Simulation summary

Cs16Li16Co7O28(SO4) (P1) by r2SCAN+U (remark: the magnetic order is undecided) => net magnetic moment 0.07 μB per atom
monoclinic copper niobate(1 0 1) slab (C2/c, no. 15) by r²SCAN => surface energy 0.56 J/m²
α-LiUO₆As(0 1 1) slab by r2SCAN+rVV10 => semilocal electron affinity 5.50 eV, semilocal ionisation energy 8.18 eV
orthorhombic GaHf₃N(1 3 0) slab (Cmcm, no. 63) by r²SCAN => surface energy 1.88 J/m²
monoclinic NbLi₂NaSi₄O₁₂ (C2, no. 5) by r²SCAN => net magnetic moment 0.00 μB per atom
triclinic Sn₂HfLa₂Pb₆Te₁₃(1 1̄ 0) slab (P1̄, no. 2) by r2SCAN+rVV10 => surface energy 0.34 J/m²
rhombohedral MgCa₄S₅ (R3̄m, no. 166) by HSE => theoretical least direct gap 4.25 eV, density 2.61 g/cm³, energy above competing phases 20 meV/atom
monoclinic SnCs₂SeS₂ (C2/m, no. 12) by r2SCAN+rVV10 => density 3.98 g/cm³, energy above competing phases 10 meV/atom, cohesive energy 3.45 eV/atom